tetragonal Al3 Ba1 Pt1 in No. 107 by r²SCAN+SOC => formation enthalpy -0.65 eV per atom
cubic Nb1 Rh7 in No. 225 by SCAN => formation enthalpy -0.27 eV per atom
rhombohedral B2 Ga2 In1 P5 in No. 160 by DFT (PBEsol) => formation enthalpy -0.06 eV per atom
tetragonal Ga2 Mg1 Se4 in No. 82 by rev-vdW-DF2 (remark: doubtful: it includes the strain energy of another functional's geometry) => formation enthalpy -0.78 eV per atom